Computed values

In experiments on Y2O3 (cubic, Ia-3), the band gap is 5.6 eV. With DFT-r2SCAN, we obtain for Y$_{2}$O$_{3}$ (R-3c) a calculated electronic band gap of 5.06 eV. Calculations on the (01-12) surface of Ir$_{2}$Si$_{3}$ (R-3c) with DFT-r2SCAN yield a surface energy γ of 1.31 J/m^2. With DFT-HSE06, we obtain for ordered Sr$_{0.5}$Ca$_{0.5}$TiO$_{3}$ (Cmcm) a calculated electronic band gap of 3.58 eV. Calculations on InAl(BO3)2 (R-3) with DFT-r2SCAN yield a formation energy from the elements of -2.63 eV/atom.